crystal; case; method; remark; log10 of the forward reaction rate constant in s⁻¹, T = 250 °C
a-HfO₂ with a surface OH coverage of 6.7 per nm²; "reaction C5H13O2Si* + H* → C3H8 + C2H6O2Si* at a full inhibitor layer of trimethoxy(propyl)silane (bound by Si(nPr)(OMe)3 + H* → SiC5H13O2* + CH4O; 2.5 per nm²), 1.19 nm² supercell"; transition-state theory on ωB97M-V//r²SCAN+rVV10; "r2SCAN+rVV10 missed its lab check on layers' densities and losses; one patch of a glass that a learned potential made; with estimated vibrations"; -8.2
bare Cu(111) slab; "reaction C4H10O3P* → C4H9* + HO3P* at a full inhibitor layer of butylphosphonic acid (bound by BuPO3H2 → PC4H10O3* + ½ H2; 5.4 per nm²), 1.48 nm² supercell"; transition-state theory on rev-vdW-DF2//r²SCAN+rVV10; "r2SCAN+rVV10 missed its lab check on layers' densities and losses; a higher saddle may lie on the way; a surface atom is also pulled from its site; other bonds change too; with estimated vibrations"; -12.5